Simulation summary

low-density amorphous structure of InGaZnO₄ at 4.75 grams per cubic centimetre, Zn atom (bonded to 4 O; 3.54 Å from the defect) at an O vacancy (charge 0; the missing O was bonded to 1 In and 2 Ga; nearest metals Ga at 1.5 Å, In at 1.9 Å, Ga at 2.7 Å, Zn at 3.2 Å and Zn at 3.3 Å) / LAK on r²SCAN geometries (remark: such values missed their lab check; a learned potential made the glass) / quadrupole coupling C_Q of ⁶⁷Zn: 46.9 MHz